Computed values

LiBaAs (space group P-6m2, No. 187) was studied in r2SCAN+rVV10, where its ρ_calc equals 4.53 g cm⁻³, its energy relative to competing phases equals 44 meV atom⁻¹ and its atomisation energy per atom equals 3.45 eV/atom.
KCoF₄ (space group C2/m, No. 12) was studied in r2SCAN+U, where its magnetization M equals 0.0 Bohr magnetons per atom.
Within DFT-PBE, Na6GeAs (space group P-6m2) is found to have a ρ_calc of 2.22 g cm⁻³, an energy relative to competing phases of 39 meV atom⁻¹, an atomisation energy per atom of 1.86 eV/atom and a density of states at the Fermi level of 0.43 per eV per atom.
Within r2SCAN+U, ZnFeOF₃ (space group Cc, No. 9) is found to have an average volume per atom of 11 Å3/atom.
NaCrO₃ (space group Pnma, No. 62) was studied in r2SCAN+U, where its largest local moment equals 0.88 μ_B, its μ0M equals 0.00 T and its energy gain of the FM state over the most stable alternative spin configuration equals -22.3 meV per magnetic atom.
Within DFT-r2SCAN, orthorhombic CaMoO₃ is found to have a calculated E_gap of 0.0 eV.
C15 SrAl₂ was studied in DFT-r2SCAN, where its bulk modulus K equals 52 GPa.
Within r2SCAN+U, NiMnAc2O6 (space group Fm-3m) is found to have a ρ_calc of 9.10 g cm⁻³ and an energy relative to competing phases of -47 meV atom⁻¹.
Within DFT-r2SCAN, RbV₂HS₂ (space group P4/mmm, No. 123) is found to have a magnetization M of 0.0 Bohr magnetons per atom.
Ni₂MnTeO₆ (space group R3, No. 146) was studied in r2SCAN+U, where its E_f equals -1.4 eV/atom.
CsP (space group P2₁2₁2₁, No. 19) was studied in DFT-HSE06, where its calculated smallest valence-to-conduction band separation at the same k-point equals 1.51 eV.
Nb₂Ni₆B₇ (space group P-3, No. 147) was studied in DFT-PBE, where its average volume per atom equals 9 Å3/atom.
Cs₂HgMnCl₆ (space group P4/mmm, No. 123) was studied in DFT-r2SCAN, where its ρ_calc equals 4.31 g cm⁻³, its energy relative to competing phases equals 14 meV atom⁻¹ and its atomisation energy per atom equals 2.97 eV/atom.
Within DFT-PBE, CeEuPt₂ (space group Fm-3m, No. 225) is found to have a largest local moment of 6.66 μ_B, a μ0M of 0.98 T, a spin polarization ratio at the Fermi energy (absolute value) of 78 % and an energy gain of the FM state over the most stable alternative spin configuration of 1 meV per magnetic atom.
When NaMnF3 (Pnma) is measured, the Curie-Weiss temperature is -117 K (distorted perovskite, from high-temperature susceptibility). Within r2SCAN+U fit to orders, perovskite NaMnF₃ (transition: Néel) is found to have a θCW (fit to energies of magnetic configurations) of -87 K, a magnon bandwidth W from a fit to the energies of magnetic configurations of 9 meV and a spin-wave speed c from a spin model fitted to the energies of magnetic orderings of 3.3 km s⁻¹.
Within DFT-PBE, CeScCo₄ (space group F-43m, No. 216) is found to have a magnetization M of 0.0 Bohr magnetons per atom.